Computed values

When Fe on In's site with added H near the interface of amorphous HfO2 on amorphous In2O3 (3.0 Å into the amorphous In2O3 from interface 1) is calculated with HSE06 (remark: one site in one model; this method missed its lab check), the isotropic 57Fe hyperfine splitting constant of the atom bearing the most spin density, in the +2 charge state is -10.7 MHz.